Calculated properties

With r2SCAN+rVV10//rev-vdW-DF2, we obtain for the reaction CHC* → CH* + C* on N-terminated ε-TaN(10-11) (remark: not checked against measurements) a reaction energy for separately adsorbed reactants and products of 0.08 eV.